Computed values

formula	case	functional	remark	In 1s binding energy shift without final-state effects, relative to the In average in the defect-free film [eV]	In 1s binding energy shift in the initial-state approximation, relative to the same atom without the defect [eV]
low-density amorphous structure of InGaZnO4 at 5.24 grams per cubic centimetre	In atom (bonded to 5 O; to 6 O without the defect; 2.85 Å from the defect) at interstitial H (charge -1; as a hydroxyl; nearest metals Ga at 2.5 Å, In at 2.6 Å, In at 2.9 Å, Ga at 2.9 Å and In at 3.0 Å)	r²SCAN	not checked against measurements; a learned potential made the glass; metals trap two of the electrons, and in HSE06 such forms are almost never as stable as charge +1; includes a lasting rearrangement of the glass; without the cell's charged background, about 0.2 eV higher per unit of positive charge; with the core hole its sign may differ	0.23	0.45